Calculated properties

Q: What does rev-vdW-DF2 give for a nanosheet of ordered GeS0.5Se0.5 (Pmc21, no. 26) (2 layers)?
A: The hole eff. mass (directional harmonic avg.) is 0.436 m_0.

Q: What does PBE+D3(BJ) give for ordered BiOBr0.25Cl0.75 (I4mm, no. 107)?
A: The hole eff. mass (directional harmonic avg.) is 1.429 m_0, the G_VRH is 29.28 GPa, the modulus of elasticity (Hill average) is 73.73 GPa, the highest phonon frequency at q = 0 for the cell used in the calculation is 486.7 cm⁻¹, the mixing enthalpy with respect to P4/nmm BiOBr and P4/nmm BiOCl is 3.379 meV atom⁻¹ and the Poisson's ratio (Voigt–Reuss–Hill average) is 0.259.

Q: What does DFT-PBE give for Y4CaCdSe8 (F-43m, no. 216)?
A: The hole eff. mass (directional harmonic avg.) is 0.518 m_0 and the mixing enthalpy with respect to Fd-3m Y2CaSe4 and Fd-3m Y2CdSe4 is 1.412 meV atom⁻¹.

Q: What does PBE+D3(BJ) give for a nanosheet of cadmium chloride (R-3m, no. 166) (2 layers) (remark: doubtful)?
A: The hole eff. mass (directional harmonic avg.) is 1.162 m_0.

Q: What does DFT (r2SCAN) give for MgHfZrO5 (Amm2) (remark: doubtful)?
A: The hole eff. mass (directional harmonic avg.) is 1.112 m_0.

Task: estimate the DFT-PBE result for ordered Ga0.5Al0.5BN2 (Cm, no. 8).
Answer: hole eff. mass (directional harmonic avg.) 0.689 m_0

Q: What does DFT-PBEsol give for rutile titanium dioxide?
A: The hole eff. mass (directional harmonic avg.) is 2.912 m_0.
Experimentally, TiO2 (anatase, I41/amd) has a hole mass of 0.8 m_e.

Q: What does DFT (LDA) give for LiTaO3 (C2/m) (remark: doubtful)?
A: The hole eff. mass (directional harmonic avg.) is 1.641 m_0.